Calculated properties

Cd4Bi6O13 in No. 38 by MACE-MPA-0 (machine-learned potential) => formation energy per atom -1.26 eV per atom